Simulation summary

With r2SCAN+rVV10, we obtain for C8H10K4O13 (C2) a 3p orbital population per K atom (occupied states) of 6.0, an occupied K 3p band centre relative to the VBM of -11.46 eV, a 1s orbital population per H atom (occupied states) of 0.5, an occupied H 1s band centre relative to the VBM of -6.05 eV, a 2p orbital population per C atom (occupied states) of 2.2 and an occupied C 2p band centre relative to the VBM of -5.69 eV. Calculations on CH₄CsN₃ (cesium guanidinate) (Pnma, orthorhombic) with r2SCAN with spin–orbit coupling yield a spin-splitting energy ΔE (VB) of 0.00 meV, a valence-band spin-splitting coefficient α of 0.00 eV Å, a conduction-band spin splitting Δ_c of 0.00 meV and a spin-splitting parameter α of the conduction band of 0.00 eV Å. Calculations on C₈H₅NO₅ (P2₁/c, monoclinic) with r2SCAN+rVV10 yield an energy above the convex hull of 462 meV per atom, a crystal binding energy relative to isolated atoms of 5.13 eV atom⁻¹ and a density of 1.79 g/cc. With r2SCAN+U+rVV10, we obtain for Cl8 Cr1 In3 Tl3 (C2/m, monoclinic) a V_zz at the Cr nucleus of -7.08 ×10²¹ V/m², a η_Q(Cr) of 0.01, an unsigned quadrupole coupling constant (QCC) of Cr of 25.7 MHz and a frequency of the uppermost Cr NQR line of 12.8 MHz. With r2SCAN+rVV10, we obtain for PbSe₂ (lead diselenide) (C2/m, monoclinic) an electron DOS mass m_de of 0.48 mₑ, a conduction-band effective DOS at 300 K of 8.4e+18 per cm³, a CB1–CB2 separation of 0.58 eV, a hole effective mass of 0.91 mₑ, a valence-band density-of-states effective mass of 2.7 mₑ and a hole effective density of states (Nv) at 300 K of 1.1e+20 per cm³. With DFT-HSE06, we obtain for I6 Mn1 Rb1 Sb1 (P312, trigonal) a calculated smallest valence-to-conduction band separation at the same k-point of 3.07 eV and a calculated band gap in the presence of spin-orbit coupling of 2.69 eV. Calculations on Ba1 Cd2 H8 K2 (R3̄m, rhombohedral) with DFT-HSE06 yield a calculated smallest valence-to-conduction band separation at the same k-point of 4.60 eV and a calculated band gap in the presence of spin-orbit coupling of 4.40 eV. Calculations on Al5 Sb3 Se3 (Pmm2, orthorhombic) with r2SCAN+rVV10 yield a formation energy per atom of -0.5 eV atom⁻¹.